Calculated properties

We ran DFT (PBEsol) on orthorhombic In2Ru (#70) and found that its lattice parameter a is 5.187 angstrom, its b-axis length is 8.787 angstrom and its length of lattice vector c is 9.463 angstrom.
When Al4Co3Ru (Im-3m) is calculated with DFT (PBE), the mean atomic volume is 12.2 A^3/atom.
We ran DFT (PBE) on the polar orthorhombic zirconia (100) surface (13.1 Å film) (remark: doubtful: the cells may differ in a second way, such as a distortion that only some of them made, so their differences needn't come from the stated change) and found that its ionization potential is 7.24 eV.
When the rhombohedral GaAl3As3Bi (11-20) surface (#160) (8.3 Å film) is calculated with HSE06 hybrid DFT, the ionization potential is 5.17 eV.
When the (11-20) surface of GaAl2P3 (P3m1) (3.9 Å film) is calculated with HSE06@PBE, the calculated band gap is 2.89 eV.
When vanadium-site Ti in cubic Laves phase V2Hf (1 in 16) is calculated with r2SCAN meta-GGA (remark: doubtful), the mean density of states in a window of roughly ±0.4 eV centred on EF is 1.850 states/eV per atom.
When Se-site I (2-fold site) in monoclinic LiPSe2 (#9) (under +2.4% of biaxial strain in the (100) plane (on the ordered crystal's own axes), 1 in 16) is calculated with DFT-LDA (remark: doubtful: it includes the strain energy of another functional's geometry), the substitution energy E_sub is -0.35 eV.
We ran DFT-LDA on Fe-site Mn (next to 4 Co and 4 Ni) in orthorhombic NiCo4Fe5 (#65) (20% Mn) and found that its mean density of states in a window of roughly ±0.4 eV centred on EF is 0.948 states/eV per atom, its spin polarization near the Fermi level is -47.46 %, its net spin magnetization integrated over the cell is 21.36 μB and its maximum local spin moment is 2.974 μB.